## rhombohedral MoNbCSi [R3m], P = 3 GPa
LAK results
theoretical band gap: 0.00 eV

## Zr2B3 [Cmcm], +2% uniaxial strain along [001]
DFT-r2SCAN results
V/N: 11.7 Å³/atom